Simulation summary

compound & symmetry & method & remark & E$_{f}$ [eV/atom] \\
\hline
Ta2W4Mo & R-3m & r²SCAN+SOC & - & -0.12 \\
BaBi$_{2}$O$_{6}$ & P$\bar{3}$1m, trigonal & DFT-r2SCAN & - & -1.50 \\
Hf$_{4}$ZrRh & P4/mmm, tetragonal & DFT-PBEsol & - & -0.28 \\
GaAl$_{3}$N$_{3}$As & R3m, rhombohedral & LAK & - & -0.76 \\
HfNb$_{2}$C$_{3}$ & P$\bar{3}$m1, trigonal & SevenNet-l3i5 (machine-learned potential) & - & -0.71 \\
CaZn$_{4}$O$_{5}$ & I4/mmm, tetragonal & MACE-MPA-0 (machine-learned potential) & - & -1.73 \\
Ag$_{7}$Al & Fm$\bar{3}$m, cubic & PET-OMat-S (machine-learned potential) & - & -0.04 \\
Y$_{6}$Si$_{3}$TeS$_{2}$ & C2/m, monoclinic & DFT-r2SCAN & - & -1.48 \\
HfPt$_{2}$S$_{3}$Se$_{3}$ & P3m1, trigonal & r²SCAN+rVV10 & - & -0.83 \\
WTaAl$_{6}$ & C2/m, monoclinic & DFT-HSE06 & doubtful: it includes the strain energy of another functional's geometry & -0.26 \\
ZrAgAl & P$\bar{6}$m2, hexagonal & AM05 & - & -0.32 \\
Pb$_{3}$HgTe$_{4}$ & P4/mmm, tetragonal & DFT (LDA) & doubtful: it includes the strain energy of another functional's geometry & -0.23 \\